Simulation summary

freestanding (101)-oriented tetragonal HfO2 (P42/nmc) thin film with a thickness of 6 cation layers, indices referred to a 3.6 × 3.6 × 5.2 Å cell, clean surfaces, 2 Nd substituting for Hf and 1 O vacancy per 45 Å² surface cell, dopants in the top cation layer; r2SCAN+rVV10 (remark: not checked against measurements; the doped film is only metastable); mean effective coordination number of Nd 6.45; mean bond length of Nd 2.399 Å; mean Bader charge of Nd 2.17 e; shortest distance from Nd to Nd 3.53 Å; shortest distance from Nd to O vacancy 4.08 Å; mean change in the bond vectors far from the dopants 0.02 Å